Calculated properties

Calculations on the gas-phase oxidative addition Ir(hfac)(CO) + HCl → IrH(hfac)Cl(CO) (hfac: hexafluoroacetylacetonate) with ωB97X-D3(BJ) yield a Hirshfeld charge q_Ir in reactant 1 of 0.16 e, a length of the chlorine–hydrogen bond that reacts in the second reactant of 1.28 Å, a Cl–H Mayer bond order in the second reactant (reacting bond) of 0.99 and a Hirshfeld charge at the Cl center of the second reactant of -0.13 e.
With ωB97X-D3(BJ), we obtain for Ir(CH2CHCH2)(CO)2 + CH4 → IrH(CH2CHCH2)(CH3)(CO)2 (gas phase, oxidative addition) a Hirshfeld charge q_Ir in reactant 1 of 0.00 e, a length of the carbon–hydrogen bond that reacts in the second reactant of 1.10 Å, a C–H Mayer bond order in the second reactant (reacting bond) of 1.00 and a Hirshfeld charge at the C center of the second reactant of -0.17 e.
Calculations on IrCl3 + N2H4 → Ir(NH2)2Cl3 (gas phase, oxidative addition) with ωB97X-D3(BJ) yield a Hirshfeld charge q_Ir in reactant 1 of 0.28 e, a reactive nitrogen–nitrogen bond length in the second reactant of 1.42 Å, a MBO of the reacting N–N bond in reactant 2 of 1.08 and a q(N) (Hirshfeld, reacting atom of reactant 2) of -0.23 e.